| Formula | Symmetry | Theory | Magnitude of C_Q(Zn) [MHz] | Highest Zn NQR frequency [MHz] |
|---|---|---|---|---|
| tetragonal Sr2Pt7ZnP3 | I-4m2 | DFT-r2SCAN | 0.381 | 0.114 |